compound & symmetry & case & functional & strain energy [meV/atom] & uniaxial stress σ (positive in tension) [GPa] \\
\hline
CdS & P42/mnm & under uniaxial strain of -2.4% in the [110] direction & r2SCAN+D4 & 1.850 & -0.915 \\